Computed values

When a freestanding (101)-oriented tetragonal HfO2 (P42/nmc) thin film with a thickness of 6 cation layers (bare slab with 2 In replacing surface-layer Hf and 1 oxygen vacancy per 45 Å² in-plane cell, indices in the 3.6 × 3.6 × 5.2 Å basis) is calculated with PBEsol on r²SCAN+rVV10 geometries (remark: not checked against measurements; includes the doped film's leaving its phase), the solution energy (taking up bixbyite In2O3 and giving off monoclinic HfO2) is -0.485 eV per In and the doping-induced change in the vacuum level difference (dopant-side surface minus opposite surface) is 1.85 eV.